rev-vdW-DF2 predicts that B2 ruthenium monosilicide (remark: not checked against measurements) has a harmonic free energy of formation at 200 °C of -0.584 eV/atom, a harmonic free energy of formation at 300 °C of -0.585 eV/atom and a harmonic free energy of formation at 400 °C of -0.585 eV/atom.
one-shot HSE06 on r2SCAN+rVV10 orbitals and geometries gives a freestanding 6-cation-layer (001) slab cleaved from bulk C2/m β-Ga2O3 (indexed on a 12.2 × 3.0 × 5.8 Å cell, 2×1 cell, with 1 × (O added as a peroxide) on each face per 37 Å² cell) (remark: this method missed its lab check; the k-mesh can miss a band edge) an ionisation energy (from the bulk band edge, mean of both faces) of 8.75 eV.
HSE06 on r2SCAN geometries predicts that a Ga atom (neighbours O at 1.81, 1.85, 1.88 and 1.94 Å; nearest metal Ga at 2.79 Å; 4.61 Å from the defect) at an O vacancy holding one H (charge 0; as H on metal; the missing O was bonded to 2 Ga and 1 Zn; nearest metals Zn at 1.9 Å, Ga at 2.0 Å, Ga at 2.5 Å, Ga at 2.7 Å and Ga at 3.2 Å) in amorphous ternary oxide containing gallium and zinc in a mole ratio of 2 to 1 (remark: not checked against measurements; a learned potential made the glass; this method's Ga and In couplings were 30 to 70% too small in two measured radicals; the isotropic part lacks core polarization; this form is never the stable one in HSE06) has an isotropic ⁶⁹Ga hyperfine coupling of 19.7 MHz, a principal ⁶⁹Ga hyperfine value (smallest in size) of 18.7 MHz, a principal ⁶⁹Ga hyperfine value (middle in size) of 19.5 MHz and a principal ⁶⁹Ga hyperfine value (largest in size) of 21.1 MHz.
transition-state theory on optB88-vdW//r2SCAN+rVV10 predicts that HfCl4 adsorbed on a full inhibitor layer of butanoic acid (bound by nPrCOOH → C4H7O2* + ½ H2; 6.3 per nm²), less one molecule per cell, on bare Ru(0001) surface (1.57 nm² cell, gas at 10 Pa) (remark: not checked against measurements; with estimated vibrations) has a log10 of the equilibrium fractional coverage by the intact molecule, ignoring reactions (250 °C) of -9.0.
r2SCAN predicts that slip by 1/6[11-2] on the (111) plane in cadmium telluride (CdTe) (space group F-43m) (in the glide set, under 2% compressive biaxial strain in the plane) (remark: not checked against measurements) has a unstable stacking fault energy (relaxed only along the normal) of 539 mJ/m², a fraction of the slip at the energy's maximum (relaxed only along the normal) of 0.5, a greatest restoring stress (relaxed only along the normal) of 6.93 GPa and a fault energy after the whole slip (relaxed only along the normal) of 9.2 mJ/m².
r2SCAN predicts that an O atom (neighbours Ga at 1.81 Å (which has 4 O), Zn at 1.93 Å (4 O), In at 2.08 Å (5 O); 2.86 Å from the defect) at an O vacancy holding one H (charge +1; as H on metal; the missing O was bonded to 2 In, 1 Ga and 1 Zn; nearest metals Ga at 2.0 Å, In at 2.3 Å, In at 2.5 Å, Zn at 2.5 Å and In at 3.4 Å) in amorphous InGaZnO_x (In/Ga/Zn molar ratio 5/1/3) (remark: not checked against measurements; a learned potential made the glass; without the cell's charged background, about 0.2 eV higher per unit of positive charge; with the core hole its sign may differ) has an initial-state O 1s binding-energy shift (relative to its element's mean in the defect-free film) of 0.22 eV and an initial-state O 1s binding-energy shift (relative to the same atom without the defect) of -0.41 eV.
r2SCAN+rVV10 gives rutile TiO2 with 1 Mg for Ti and 2 Ta for Ti in 16 formula units (lowest arrangement found, stress-free, space group Cm) (remark: not checked against measurements; the rutile cell can't hold a distortion that may lower it) a largest displacement of O from its ideal site of 0.10 Å.
rev-vdW-DF2 gives Co/Si-terminated CoSi(100) with adsorbed CH2 (remark: this method missed its lab check) a formation energy (against CH4(g) and H2(g)) of 0.84 eV.
ωB97M(2) with measured sublimation enthalpies predicts that the reaction Mo(N(CH3)2)4(g) + 8/3 SiH4(g) → Mo(s) + 8/3 SiH3N(CH3)2(g) + 2/3 N2(g) + 8/3 CH4(g) (remark: the same calculation in ωB97M-V missed its lab check) has a reaction enthalpy at 298 K of -4.71 eV.
r2SCAN+rVV10 on rescaled rev-vdW-DF2 geometries gives Cl in place of one Si atom 5.1 Å below the Si-terminated C49-TiSi2(021) surface (axes a < c < b) (remark: the same calculation in rev-vdW-DF2 missed its lab check on pure metals; the real surface would probably be partly covered by its own adatoms) a substitution energy (Cl taken from gaseous HCl minus ½ H2, Si returned to solid Si) of 2.80 eV.
r2SCAN predicts that a Hf atom (bonded to 7 O at 2.05 to 2.22 Å; 5.3 Å into the monoclinic HfO2(010) from the electrode's outer plane) in a stack of monoclinic HfO2(010) between Pt(111) electrodes (remark: one small model of the interface) has a Bader charge of Hf (ground state) of 2.73 e and a gain of electrons on the atom with a core hole (in the bands within about 1 eV of the Fermi level) of 0.09.
transition-state theory on ωB97M-V//r2SCAN+rVV10 predicts that the reaction Hthd → thd* + H* (by O-H scission, opening one of the surface's Si-O bonds; Hthd = 2,2,6,6-tetramethyl-3,5-heptanedione (enol)) on methylated amorphous SiO2 with 2.8 Si-CH3/nm² and 1.4 OH/nm² (model of SiOCH) (1.45 nm² cell, gas at 10 Pa) (remark: r2SCAN+rVV10 missed its lab check on sticking probabilities; one patch of a glass that a learned potential made; the slab may have a lower form; with estimated vibrations) has a log10 of the rate constant of the reaction from the adsorbed state in s⁻¹ (250 °C) of -2.5.
ωB97X-D3(BJ) predicts that the gas-phase ligand exchange Ru(EtCp)(dmpd) + AlH3 → RuH(EtCp) + AlH2(dmpd) (dmpd: 2,4-dimethylpentadienyl) has a transition-state entropy at 298 K and 1 bar (relative to the separated reactants, singlet path, step 1 of 2) of -171.1 J/(mol K) and a zero-point contribution to the transition-state enthalpy (relative to the separated reactants, singlet path, step 1 of 2) of 8.0 kJ/mol.
r2SCAN-D4/SMD//B3LYP-D4 with 12 explicit outer waters gives Ge(OH)4 + C6H8O7 = Ge(C6H6O7)(OH)2(H2O)2 (aqueous) (ligand, in any protonation state: citrate) (remark: not checked against measurements, and ωB97M-V/SMD's mean absolute error on binding constants is 1.8 log units) a log10 of the equilibrium constant at 25 °C of 3.0.
B2GP-PLYP-D3(BJ)//ωB97X-D3(BJ) gives the gas-phase dissociation TeH(tBu) → TeH + tBu (remark: not checked against measurements) a bond dissociation energy at 0 K of 1.99 eV.
rev-vdW-DF2 gives the surface reaction Si3H8_ads → SiH3SiH2_ads + SiH3_ads on NiSi2(111), Si termination (remark: not checked against measurements) a reaction energy (each species adsorbed separately) of -1.00 eV.
scalar-relativistic r2SCAN gives an isolated pair of neutral Nb and Sn atoms (lowest electronic state found, relative to the separate atoms) (remark: not checked against measurements) an interaction energy (0.35 Å apart) of 8166.7 eV, an interaction energy (0.4 Å apart) of 5602.9 eV, an interaction energy (0.45 Å apart) of 3995.8 eV, an interaction energy (0.5 Å apart) of 2956.0 eV, an interaction energy (0.6 Å apart) of 1705.7 eV and an interaction energy (0.7 Å apart) of 1003.1 eV.
ωB97X-D3(BJ) gives gaseous WOCl4(SMe2) (name: tetrachloro(dimethyl sulfide)oxotungsten) a W-O distance of 1.669 Å, a shortest W-Cl distance (center to ligand) of 2.292 Å, a longest W-Cl distance (center to ligand) of 2.311 Å, a W-S distance of 2.806 Å, a smallest Cl-W-Cl angle of 89 degrees and a largest Cl-W-Cl angle of 162 degrees.
transition-state theory on rev-vdW-DF2//r2SCAN+rVV10 predicts that the reaction [C11H19O2]* + HfCl4 → Cl* + [C11H19O2]HfCl3* at a full inhibitor layer of 2,2,6,6-tetramethyl-3,5-heptanedione (enol) (bound by Hthd → C11H19O2* + ½ H2; 1.3 per nm²) on bare W(110) surface (1.48 nm² cell, gas at 10 Pa) (remark: not checked against measurements; from a constrained structure, not a true saddle; the product can fall back, so it assumes a further step that takes 1 s; the top may be a constrained point on the way into the layer; with estimated vibrations) has a log10 of the net rate per site in s⁻¹, ignoring competing reactions (150 °C) of -19.6, a log10 of the net rate per site in s⁻¹, ignoring competing reactions (250 °C) of -18.5 and a log10 of the net rate per site in s⁻¹, ignoring competing reactions (350 °C) of -17.8.
r2SCAN+rVV10 predicts that a (100) slab in vacuum with 10 cation layers cleaved from bulk α-PbO2-type TiO2 (space group Pbcn) (indexed on a 4.5 × 5.5 × 4.9 Å cell, bare) (remark: not checked against measurements) has a surface stress along the cell's 4.88 Å edge (positive if tensile) of -5.82 N/m, a surface stress perpendicular to the cell's 4.88 Å edge (positive if tensile) of -1.28 N/m and a magnitude of the shear surface stress along the cell's 4.88 Å edge of 0.00 N/m.
ωB97M-V//r2SCAN+rVV10 predicts that an inhibitor layer of butyl(dimethylamino)dimethylsilane (bound by SiMe2(nBu)(NMe2) + H* → SiC6H15* + C2H7N) on amorphous Al2O3 with 7.2×10¹⁴ OH/cm² (1.11 nm² cell) (remark: r2SCAN+rVV10 missed its lab check on layers' densities and losses; one patch of a glass that a learned potential made; the slab has a lower form) has a saturation coverage (until sites run out or further molecules gain over 0.5 eV less than the first) of 2.7 molecules per nm².
PBEsol ΔSCF on r2SCAN+rVV10 geometries predicts that a surface Rh atom (bonded to 9 Rh, and to 2 Si of the adsorbate; 0.2 Å above the adsorbate-free surface's top heavy atom) beside reacted Si2Cl6 (split into 2 × Cl2Si (on Rh) and 2 × Cl (on Rh)) on pristine Rh(111) (coverage 1.01 per nm²) (remark: its lab check passed, but had no case like this; other products may be lower) has a core-level Rh 3d5/2 binding energy (from the Fermi level, calibrated to one measured line) of 307.31 eV and a core-level Rh 3d5/2 binding-energy shift (relative to the substrate's own line) of 0.09 eV.
DD-PBE0 on HSE06 geometries predicts that an oxygen–zirconium divacancy in HZO (HfZrO4) (space group Pc) (polar orthorhombic phase, Hf and Zr in alternate (001) planes, charge -3, spin 1/2, on the O site with 1 Hf and 2 Zr at a mean 2.11 Å, about C1 symmetry, nucleus: Zr with 6 O at 2.00 to 2.28 Å, with the most spin) (remark: the isotropic part lacks core polarization) has an axial ⁹¹Zr hyperfine coupling b (A∥ = a + 2b) of -14.5 MHz.
LAK + Boltzmann transport with a constant mean free path predicts that LuAuSi (space group P-6m2) (r2SCAN structure) (remark: the same calculation in r2SCAN missed its lab check; the mean Hall coefficient's sign depends on the scattering that is assumed) has an ordinary weak-field Hall coefficient at 295 K (negative if electron-like) (field along a) of -30.9 ×10⁻¹⁰ m³/C, an ordinary weak-field Hall coefficient at 295 K (negative if electron-like) (field along c) of 18.2 ×10⁻¹⁰ m³/C and an ordinary weak-field Hall coefficient at 295 K (negative if electron-like) (averaged over directions) of -14.5 ×10⁻¹⁰ m³/C.